Computed values

With r2SCAN meta-GGA, we obtain for Cs$_{2}$BaHgSiTe$_{5}$ (Pnma) an atomic volume of 41.1 Å³/atom.
Calculations on WO$_{2}$(SeO$_{3}$) (P2$_{1}$/m) with r²SCAN+D4 (remark: without LO-TO splitting) yield a highest optical phonon frequency at Γ of 1030 1/cm.